First-principles data

1. ordered Ba0.25Sr0.75O (space group Cmmm, no. 65): vdW-DF2 atomic volume 19.5 Å³/atom
2. C2HI5 (space group Pnma, no. 62), at 1.5 GPa: rVV10 electron effective mass 0.53 m_e